Crystal & Space group & Theory & Remark & Result & experiment \\
\hline
PtCs$_2$Sb$_2$ & Cmcm & HSEsol & - & E$_{form}$ -0.59 eV atom⁻¹ & - \\
Pt$_4$Se$_3$Cl$_2$ & C2/c & hybrid DFT (HSE06) & - & computed minimum vertical gap between the valence and conduction bands 1.61 eV & - \\
HfGa$_2$Se$_4$ & P-3m1 & hybrid DFT (HSE06) & - & computed electronic band gap 1.07 eV & - \\
LuZrNi2 & Amm2 & DFT (r2SCAN) & - & ρ$_{calc}$ 9.19 g/cm^3; cohesive energy 5.26 eV atom⁻¹; DOS(E$_F$) 0.61 per eV per atom & - \\
LiTlZn2Se4 & I-42m & r2SCAN+rVV10 & - & atomic volume 24.4 Å³/atom & - \\
lithium magnesium borate & P-1 & hybrid DFT (HSE06) & - & computed electronic band gap 6.62 eV & - \\
Co2S3 & C2/m & DFT (r2SCAN) & - & E$_{form}$ -0.38 eV atom⁻¹ & Co2S3 (phase not stated): formation enthalpy -51 kcal/mol (298 K) \\
La2Al3I12Br3 & C2 & DFT (r2SCAN) & - & E$_{form}$ -1.27 eV atom⁻¹ & - \\
LuCrF6 & Fm-3m & r2SCAN+U & - & computed minimum vertical gap between the valence and conduction bands 4.03 eV & - \\
RhO2H & Pnnm & DFT (r2SCAN) & - & computed electronic band gap 1.38 eV & - \\
Ag2BaGeTe4 & I222 & DFT (r2SCAN) & - & E$_{form}$ -0.61 eV atom⁻¹ & - \\
ErIr2Si & R-3m & DFT-PBE & 4f moments left out & net spin moment 0.00 μB per atom & - \\
Gd2MoRu3 & P63/mmc & DFT (r2SCAN) & - & net spin moment 2.31 μB per atom & - \\
FeCuCl$_6$ & R3 & r2SCAN+U+rVV10 & - & E$_{form}$ -0.78 eV atom⁻¹ & - \\
In$_3$Au$_2$AgLu$_3$ & P-62m & DFT (r2SCAN) & - & net spin moment 0.00 μB per atom & - \\
Pt$_4$PdGd & F-43m & DFT (r2SCAN) & - & ρ$_{calc}$ 16.45 g/cm^3; ΔE vs. competing phases -32 meV per atom; cohesive energy 5.88 eV atom⁻¹; DOS(E$_F$) 0.54 per eV per atom & - \\